First-principles data

2H-AlN, complex of a germanium atom occupying an aluminum lattice site and an oxygen atom occupying a nitrogen lattice site, charge -2, Cs symmetry, atom: the defect's O, with 3 Al as neighbours; HSE06 at r2SCAN's lattice; single-atom (Einstein) wavenumber (stiffest axis, with all other atoms held, 72-site cell, one k-point): 619 cm-1
FSG (SiOF) with 7 at.% F (modeled as Si₃₆F₈O₆₈), reaction Si-O + HF → Si-F + H-O of one molecule with one Si-O bond, site selected as typical, Si–O distance 1.62 Å, first shell of 4 O for the attacked Si and 2 Si for the leaving O, Si–O–Si = 142°; r2SCAN+rVV10 (remark: this method missed its lab check on reaction energies; the glass is a bond-switching model); free energy of reaction (each gas at 1 bar, 25 °C): 0.53 eV; free energy of reaction (each gas at 1 bar, 400 °C): 1.08 eV; free energy of reaction (each gas at 1 bar, 900 °C): 1.78 eV
the reactant complex of the gas-phase reaction HfI4 + Si(OCH3)(OSiH3)3 → Hf(CH3O)I3 + SiI(OSiH3)3, singlet; second reactant: a molecular model of a methoxy group; surface modeled: silica; ωB97M-V//ωB97X-D3(BJ) (remark: not checked against measurements); enthalpy at 298 K relative to the separated reactants: -104.4 kJ/mol
amorphous HfO₂ with a surface OH density of 6.7 nm⁻², Hf atom (bonded to 4 O, and to 3 O of the surface) of intact adsorbed Hf(OMe)4, surface concentration Γ = 0.84 nm⁻²; PBEsol ΔSCF on r2SCAN+rVV10 geometries (remark: not checked against measurements; one small patch, and a learned potential made the glass; less sure for a transition metal in a compound); core-level Hf 4f7/2 binding-energy shift (relative to Hf bonded to 4 O in gaseous Hf(OMe)4): -0.33 eV
amorphous InGaZnO4, Ga atom (bonded to 4 O; 3.67 Å from the defect) at an O vacancy holding one H (charge -1; as H on metal; the missing O was bonded to 1 In, 1 Ga and 1 Zn; nearest metals In at 1.6 Å, Ga at 1.7 Å, Zn at 2.5 Å, Zn at 2.7 Å and Ga at 3.7 Å); DFT (r2SCAN) (remark: such values missed their lab check; a learned potential made the glass; metals trap two of the electrons, and in HSE06 such forms are almost never as stable as charge +1); quadrupole coupling C_Q of ⁷¹Ga: -13.2 MHz; field-gradient asymmetry η: 0.68
non-crystalline In–Ga–Zn oxide with [In]:[Ga]:[Zn] = 1:3:6, Ga atom (neighbours O at 1.83, 1.90 and 1.90 Å; nearest metal Zn at 2.93 Å; 1.81 Å from the defect) with the most spin in its sphere at an O vacancy (charge +1; the missing O was bonded to 2 Ga and 1 Zn; nearest metals Ga at 1.8 Å, Zn at 2.2 Å, Ga at 2.3 Å, Zn at 3.1 Å and Ga at 3.1 Å); DFT (r2SCAN) (remark: not checked against measurements; a learned potential made the glass; it may ionize in a larger cell; this method's Ga and In couplings were 30 to 70% too small in two measured radicals; the isotropic part lacks core polarization; this form is never the stable one in HSE06); isotropic ⁶⁹Ga hyperfine coupling: 2635 MHz; principal ⁶⁹Ga hyperfine value (smallest in size): 2567 MHz; principal ⁶⁹Ga hyperfine value (middle in size): 2568 MHz; principal ⁶⁹Ga hyperfine value (largest in size): 2769 MHz
aqueous conversion of [Co(C2H3O3)(H2O)4]⁺ (octahedral, quartet, ligand bound by 1 alcohol OH and 1 carboxyl O, protonated at coordinated alcohol O) to [Co(C2H3O3)(H2O)5]⁺ (octahedral, quartet, ligand bound by 1 carboxyl O, protonated at alcohol O), balanced by liquid water; ligand, in any protonation state: glycolate; PBE0-D3(BJ)/SMD//B3LYP-D4 with no outer waters (remark: not checked against measurements); standard Gibbs energy change at 25 °C: 0.0 kJ/mol
a free-standing (112) film of 8 cation layers cut from tetragonal (P42/nmc) Hf0.5Zr0.5O2, indexed on a 3.6 × 3.6 × 5.2 Å cell, Hf and Zr in alternate planes, with 3 H2O taken up on each face per 37 Å² cell; one-shot HSE06 on r2SCAN+rVV10 orbitals and geometries (remark: not checked against measurements; it may have no barrier to the lower form; only metastable); energy relative to the bulk monoclinic (P21/c) phase and free H2O at 0 K: 46.8 meV per cation